Simulation summary

r²SCAN+U run on nickel(II) tungstate [P21/c, No. 14] finished: C11 = 266 GPa, C12 = 145 GPa, C13 = 125 GPa, C22 = 252 GPa, C23 = 160 GPa, C33 = 350 GPa
r2SCAN run on PdAgIO6 [P-31c, No. 163] finished: C11 = 227 GPa, C12 = 118 GPa, C13 = 53.6 GPa, C33 = 76.6 GPa, C44 = 16.8 GPa, C15 = 1.8 GPa
r2SCAN run on NbSc3 [Pmm2, No. 25] finished: C44 = 35.8 GPa, C55 = 37.4 GPa, C66 = 33.6 GPa
r2SCAN run on ScHfSi4 [Amm2] finished: C44 = 101 GPa, C55 = 112 GPa, C66 = 126 GPa
r2SCAN run on Ga2Ni2Sr [Fddd, No. 70] finished: C44 = 4.3 GPa, C55 = 28.9 GPa, C66 = 5.5 GPa
r²SCAN+rVV10 run on C10H6N6O3 [P-1, No. 2] finished: C11 = 30.2 GPa, C12 = 12.6 GPa, C13 = 8.7 GPa, C22 = 17.1 GPa, C23 = 12.4 GPa, C33 = 21.9 GPa
r²SCAN+U run on Fe4P3O12 [Cc, No. 9] finished: C11 = 166 GPa, C12 = 103 GPa, C13 = 76.0 GPa, C22 = 211 GPa, C23 = 93.5 GPa, C33 = 192 GPa
r2SCAN run on Cu2F5 [C2/c, No. 15] finished: C11 = 130 GPa, C12 = 41.4 GPa, C13 = 43.4 GPa, C22 = 110 GPa, C23 = 58.5 GPa, C33 = 132 GPa
r²SCAN+rVV10 run on Rb2SbCl3F2 [P-1, No. 2] finished: C24 = 0.8 GPa, C25 = -1.8 GPa, C26 = -0.5 GPa, C34 = -0.8 GPa, C35 = 0.3 GPa, C36 = -0.6 GPa
r²SCAN+rVV10 run on GaLa2Se [Cmcm, No. 63] finished: C44 = 22.3 GPa, C55 = 68.6 GPa, C66 = 24.4 GPa
r2SCAN run on Fe5Si3 [Cmmm] finished: C11 = 399 GPa, C12 = 158 GPa, C13 = 182 GPa, C22 = 460 GPa, C23 = 123 GPa, C33 = 479 GPa
r2SCAN run on KOH·H2O [P21/c, No. 14] finished: C46 = 0.1 GPa
r2SCAN run on stannous tungstate [Pnna, No. 52] finished: C11 = 148 GPa, C12 = 39.3 GPa, C13 = 45.4 GPa, C22 = 180 GPa, C23 = 59.4 GPa, C33 = 129 GPa
r2SCAN run on Pt2IrNi [R3m, No. 160] finished: C11 = 468 GPa, C12 = 196 GPa, C13 = 172 GPa, C33 = 388 GPa, C44 = 81.0 GPa, C14 = 19.9 GPa
r2SCAN run on AuCuSb2 [Amm2, No. 38] finished: C44 = 15.8 GPa, C55 = 33.5 GPa, C66 = 21.3 GPa
r2SCAN run on Ni6MnMo [P4/mmm, No. 123] finished: C11 = 311 GPa, C12 = 166 GPa, C13 = 169 GPa, C33 = 301 GPa, C44 = 139 GPa, C66 = 137 GPa